Calculated properties

At the LAK with a full core hole on r2SCAN geometries level, an O atom (neighbours Zn at 1.90 Å (which has 3 O), In at 2.10 Å (5 O), In at 2.10 Å (6 O)) in InGaZnO4 (amorphous, low density, 4.75 g/cm³) (defect-free, quenched sample 6, 1 eV broadening, energy scale calibrated to ZnO's measured peak) (remark: not checked against measurements; a learned potential made the glass) shows a peak cross-section of the O K-edge absorption (1st of 3 peaks) of 1.37 Mb, a peak cross-section of the O K-edge absorption (2nd of 3 peaks) of 0.54 Mb and a peak cross-section of the O K-edge absorption (3rd of 3 peaks) of 0.50 Mb.